Computed values

amorphous InGaZnO4, O atom (bonded to 1 In, 1 Ga and 1 Zn; 2.83 Å from the defect) at an O vacancy holding one H (charge +1; as H on metal; the missing O was bonded to 2 Ga and 1 Zn; nearest metals Zn at 2.2 Å, Ga at 2.2 Å, Ga at 2.4 Å, Zn at 2.8 Å and Ga at 3.2 Å)
functional: HSE06 on r2SCAN geometries
remark: such values missed their lab check; a learned potential made the glass
¹⁷O quadrupole coupling constant (C_Q): 5.53 MHz